- rhombohedral Hg2(BF4)F3 (R-3m, rhombohedral): HSE06+D3 volume 15.6 Å³/atom